Calculated properties

crystal	space group	system	method	remark	result
CrMn2AuN	P2	-	HISS	-	maximum local spin moment 3.735 Bohr magnetons
Al₃NiTi₂	-	(10-10)-oriented slab, thickness t ≈ 9 Å (ordered-cell indices), Cu substitution at the outermost Al sites	DFT (PBEsol)	-	electron work function 4.0 eV
MnSe₆Ti₂	C2/m	-	PBEsol+DMFT	-	computed band gap Eg 0.0 eV
Al₃As₅BGa	Imm2	(010) facet, film thickness 7.7 Å	HSE06 hybrid DFT	-	mean NN distance 2.328 Å; z_max − z_min of the slab's atomic positions 6.898 Å; min. internuclear distance 2.039 Å
ZrIrCuAl	F-43m	-	DFT (PBEsol)	-	cell volume per atom 15 Å3/atom
In₄Pd₁₁Si	Cm	close dopant pair	DFT (PBEsol)	-	density of electronic states g(E) within roughly 0.4 eV on either side of the Fermi level 0.383 states/eV per atom
Rb2CaZn2S4	C2/m	neutral Rb interstitial, 36-atom cell, from the pure elements	DFT (PBEsol)	doubtful	formation energy E_f 2.2 eV
CaO₅V₂	Pmmn	substitutional Sc impurity at the vanadium site, 1 out of 8	DSH	-	net spin magnetisation per cell 0.000 Bohr magnetons; maximum local spin moment 0.824 Bohr magnetons